Simulation summary

Calculations on InGa₃Te₂S₂ (P3m1, trigonal) with PET-MAD-S 1.6+D3(BJ) (machine-learned potential) yield a volume per atom of 26.7 Å3/atom.
Calculations on Au₃AsTe₄ (I4̄2m, tetragonal) ((001) plane strained biaxially by +2.25%) with HSE06 hybrid DFT yield a volume per atom of 30.8 Å3/atom.
With HSE06 hybrid DFT, we obtain for Ta2W2Cu (C2/m) a volume per atom of 16.2 Å3/atom.
With DFT (PBEsol), we obtain for MgBi₂O₆ (P3̄1m, trigonal) a volume per atom of 12.9 Å3/atom.
Calculations on PdNi2Zn (P4/mmm) with HSE03 yield a volume per atom of 13.2 Å3/atom.
Calculations on GaAl₂N₃ (Cmc2₁, orthorhombic) with r²SCAN-L yield a volume per atom of 10.7 Å3/atom.
Calculations on Rb₂PdF₅ (P4/mmm, tetragonal) ((100) plane strained biaxially by +2.4%) with r2SCAN meta-GGA yield a volume per atom of 20.0 Å3/atom.
With r2SCAN meta-GGA, we obtain for CaCu₃ (R3̄m, rhombohedral) a volume per atom of 18.0 Å3/atom.